{"formula": "Ra2PrInSe5", "sg": "Cmc21", "xc": "HSE", "remark": "without spin-orbit coupling", "assured Nv*K* for holes (HSE06)": 1.5, "assured HSE06 hole DOS effective mass [mₑ]": 1.09, "n-type Fermi surface complexity factor Nv*K* from HSE06": 1, "smallest principal electron effective mass (HSE06) [mₑ]": 0.17, "HSE06 electron effective mass along the heaviest direction [mₑ]": 0.46, "smallest HSE06-calculated vertical energy difference between the electron band and the next band near the CB edge [eV]": 0.67}